HSE06-D3//r²SCAN+rVV10 run on BH3 adsorbed on Si0.5Ge0.5(100)-(2×1), with one H on each dimer atom, coverage 0.82 per nm², intact (remark: not checked against measurements; one random arrangement of the alloy; counts from the monomer, though the vapour can be largely dimers) finished: adsorption energy (negative if bound) = -0.95 eV
rev-vdW-DF2 run on I substituting for one Nb atom at a depth of 4.1 Å in Si-terminated NbSi₂(101̄2), I moves off-site on relaxation (remark: this method missed its lab check on pure metals; a host atom moved far off its site) finished: substitution energy (I taken from gaseous HI minus ½ H2, Nb returned to solid Nb) = 5.76 eV
transition-state theory on ωB97M-V//r²SCAN+rVV10 run on β-Si3N4(0001) with 6.0 NH2 and 6.0 NH per nm², reaction N-TaCl4* + NH3 → N-TaCl3(NH2)* + HCl (co-reactant's ligand exchange; following N-H* + TaCl5 → N-TaCl4* + HCl; the grafted Ta is bonded to one N of the surface; one surface proton has also moved), 1.50 nm² cell (remark: r2SCAN+rVV10 missed its lab check on barriers; the products lie above the transition state; the saddle may be that of another motion) finished: log10 of the rate constant of crossing the barrier in s⁻¹ (from the adsorbed state, 400 °C) = 2.4
rev-vdW-DF2 run on inward migration of atomic hydrogen at the (111) surface of copper, initial state: most stable surface site, final state: most stable subsurface site down to 2.15 Å, moving atom: the most weakly adsorbed of 8 H per cell (15.8 nm⁻²), others remain adsorbed (remark: not checked against measurements) finished: overall barrier (without zero-point energy) = 0.48 eV, zero-point correction to the barrier = 0 eV, rate prefactor (300 °C) = 9.8e+12 s⁻¹
r²SCAN+rVV10 run on densified amorphous SiO2, one HCl molecule, at one cell's bottleneck, in a ring of 8 Si and 8 O atoms, centred 1.77 Å from the nearest atom of the undisturbed glass, closest contact H to O 1.71 Å, at the transition state (remark: the glass is a bond-switching model; for the intact gas, which may also react with the glass) finished: harmonic wavenumber of the guest with the glass held still (highest mode) = 2500 cm-1, harmonic wavenumber of the guest with the glass held still (2nd highest mode) = 800 cm-1, harmonic wavenumber of the guest with the glass held still (3rd highest mode) = 460 cm-1, harmonic wavenumber of the guest with the glass held still (4th highest mode) = 310 cm-1, harmonic wavenumber of the guest with the glass held still (5th highest mode) = 230 cm-1
scalar-relativistic Hartree-Fock run on isolated neutral Pd–Pb atom pair, ΔE = E_pair − ΣE_atom, lowest electronic state identified (remark: not checked against measurements) finished: interaction energy (0.4 Å apart) = 8375.0 eV, interaction energy (0.45 Å apart) = 5854.8 eV, interaction energy (0.5 Å apart) = 4228.3 eV, interaction energy (0.6 Å apart) = 2367.9 eV, interaction energy (0.7 Å apart) = 1373.4 eV, interaction energy (0.8 Å apart) = 815.9 eV
RPBE//r²SCAN+rVV10 run on F-Si(100) surface (2×1, 1 F on each dimer atom), etch step (*Si)SiF3 + H2O(g) → *SiH + SiF3(OH)(g) (H2O breaking the last Si-Si back bond; once the site has reacted with 2 F2), in-plane cell area of 1.18 nm² (remark: r2SCAN+rVV10 missed its lab check on barriers; a higher saddle may lie on the way; the saddle covers only a later part of the step) finished: activation barrier (from the adsorbed state) = 0.32 eV, transition-state energy (relative to the separated reactants) = 0.44 eV, overall barrier (largest rise from any state to a later one, desorption included) = 0.44 eV
ωB97M-V//r²SCAN+rVV10 run on fluorinated (1̄11)-oriented slab of monoclinic HfO₂ with 18.3 × 10¹⁴ fluorine atoms per cm², reaction Hf* + 4 F* + 2 Sn(acac)2(g) → Hf vacancy + HfF2(acac)2(g) + 2 SnF(acac)(g) at a top Hf atom (originally bonded to already come out onto the surface, 6.3 Å from its site, and has 6 F), rebuilt surface geometry, in-plane cell area 1.31 nm² (remark: r2SCAN+rVV10 missed its lab check on which materials etch; the surface has many rebuilt forms, and lower ones may exist; the surface is metastable, as it has a lower form) finished: overall reaction energy per atom removed = 1.90 eV
LAK ΔSCF on r²SCAN geometries run on Mo(110)/amorphous SiO₂/Mo(110) with an excess of 1.8 O atoms nm⁻², Mo atom (bonded to 10 Mo at 2.59 to 3.15 Å; in the electrode's outer plane) in a stack (remark: atoms' shifts narrowly missed their lab check; one small model of the interface; the stack has a lower, rebuilt form) finished: core-level Mo 3d5/2 binding energy (from the Fermi level, calibrated to one measured line) = 227.87 eV, core-level Mo 3d binding-energy shift (relative to the mean line inside the electrode) = -0.25 eV
PBEsol run on CoNb₄P (space group P4/mcc), after r2SCAN structural relaxation finished: mean Fermi velocity = 2.27 ×10⁵ m/s
scalar-relativistic r²SCAN run on pair of neutral Se atoms in vacuum, lowest-lying state found, central collision (b = 0), energy in the centre-of-mass frame (remark: not checked against measurements) finished: distance of closest approach (at 1000 eV) = 0.608 Å, distance of closest approach (at 3000 eV) = 0.4231 Å
r²SCAN molecular dynamics run on AlN (space group P6₃mc), N PKA, wurtzite-type, 192-atom supercell at 0 K, recoil atom 4-fold coordinated by Al, launched along [0.11 0.08 -0.19 -1], 10° from head-on with a bonding partner, Al atom 1.9 Å along the launch line and 0.3 Å off it (remark: not checked against measurements) finished: threshold displacement energy (for any lasting damage) = 49.1 eV, threshold displacement energy (for a Frenkel pair, not necessarily of the struck atom) = 49.1 eV